{"formula": "α-SiO2(0001) (quartz) with 9.7 geminal Si–OH groups per nm²", "case": "Cl atom (bonded to B; one of 3 alike) of intact adsorbed BCl3, adsorbed at an areal density of 0.70/nm²", "xc": "PBEsol ΔSCF on r²SCAN+rVV10 geometries", "remark": "its lab check passed, but had no case like this", "core-level Cl 2p3/2 binding energy (from the vacuum level of the adsorbate-free surface, calibrated to one measured line) [eV]": 204.85}